Computed values

PET-OMat-S (machine-learned potential) run on LaIr2GeP (space group P4/nmm) finished: enthalpy of formation = -0.9 eV/atom